Calculated properties

Within DFT-r2SCAN, a neutral vacancy on the S sublattice (VS) in murchisite (Cr5S6) (space group P-31c, no. 163) (S-rich) is found to have a ΔEf of 2.7 eV. Within r²SCAN+rVV10, Pt2SnSe6(2 0 -1) (space group C2/m, no. 12) (terminated by Se over 2 Se, from the bulk band edges) is found to have an ionisation energy of 5.5 eV. Within DD-RSH-CAM, Ru on the Y site (RuY) in yttrium aluminum garnet (YAG) is found to have a PL band width W(300 K) for hole capture by the -1 state of 0.77 eV. Within DFT-r2SCAN, the (0001) surface of CaNi5 (space group P6/mmm) (ending in 3 Ni over CaNi2 and, on the other side, ending in CaNi2 over 3 Ni) is found to have a γ_avg of 2.02 J/m^2 and an average of the principal surface stresses (mean of both faces, tension positive) of 1.1 N/m. The (100) surface of Ba2VO4 (space group I4/mmm) (ending in Ba2VO4 over Ba2VO4) was studied in r²SCAN+U, where its occupied surface-state energy relative to the VBM equals 0.67 eV, its empty surface state depth below EC equals 0.16 eV and its tensile surface stress τ averaged over in-plane directions equals 0.7 N/m. Within DFT-r2SCAN, Mn2CoAl2B2(0 0 1) (space group Cmmm, no. 65) (terminated by half a plane of Mn2Co over Al2B2) is found to have a tensile surface stress τ averaged over in-plane directions of 1.4 N/m. PdSnSe4 (space group C2/m, no. 12) was studied in r²SCAN+rVV10, where its E_exf per unit area equals 24.2 meV Å⁻², its exfoliation energy equals 99 meV atom⁻¹ and its ionization potential of the 2D sheet equals 5.91 eV. Within DFT-HSE06, Al on the Si site (AlSi) in Si2(CN2)N2 (space group Aea2, no. 41) (remark: further charges may be stable) is found to have a no-phonon line energy for electron trapping by the defect in charge state 0 of 5.16 eV, a dFC (electron capture, initial charge state 0) of 0.57 eV, a mean phonon energy ħω for electron capture at q = 0 of 89 meV, a HR factor S, lower limit (e⁻ capture, charge state 0) of 6.3, a classical barrier for nonradiative electron capture in the 0 charge state of 9.34 eV and a peak emission energy Eem for electron capture at charge 0 (if radiative) of 4.60 eV.